[PBEsol] trigonal PdAuSnSb [No. 156]: energy of formation = -0.33 eV/atom
[PBEsol] B2 TiRu [No. 221]: density of states within about 0.2 eV of the Fermi level = 0.253 states/eV per atom, mean Fermi velocity = 7.357 10⁵ m/s, Drude plasma energy (mean over directions) = 4.993 eV, resistivity times mean free path, ρλ (mean over directions) = 14.42 10⁻¹⁶ Ω m²
[GLLB-SC] cubic perovskite CsCaBr3 [Pm-3m]: calculated smallest direct gap = 8.368 eV
[r2SCAN] orthorhombic MoGeSi [No. 43]: energy of formation = -0.16 eV/atom
[GW (G0W0 from PBE)] cristobalite-type BAsO4 [I-4]: calculated smallest direct gap = 8.156 eV
[PBE0@PBE] rock-salt BaS: calculated band gap = 3.74 eV; vs measured: band gap 3.81 eV (NaCl structure, 2 K, indirect, X-Gamma)
[LDA] NaCl-type LaTe (remark: without LO-TO splitting): top optical phonon = 161 cm-1
[WC] beta-LiAl: calculated band gap = 0.00 eV; vs measured: band gap 0 eV (NaTl type, metallic, no gap)